Simulation summary

## CsSb₂Se₄ (P1̄, no. 2)
DFT-HSE06 results
calculated E_gap: 1.57 eV